DFT results

Within r2SCAN, an O atom (bonded to 2 In and 1 Ga; 3.60 Å from the defect) at interstitial H (charge +1; as a hydroxyl; nearest metals Zn at 2.3 Å, Ga at 2.4 Å, Zn at 2.8 Å, In at 3.0 Å and Ga at 3.1 Å) in amorphous-phase InGaZnO4 (remark: such values missed their lab check; a learned potential made the glass; the structure isn't a minimum in HSE06; includes a lasting rearrangement of the glass) is found to have a ¹⁷O quadrupolar coupling constant C_Q of 4.00 MHz and a ηQ of 0.57.